Formula	Space group	Method	Result
PtRuGe₂Si₂	R3̄m	SevenNet-l3i5 (machine-learned potential)	volume 16.5 Å³/atom
Mg₃Mn₃Se₂Te₄	Cm	r2SCAN	highest spin magnetic moment among all atomic sites 4.425 μ_B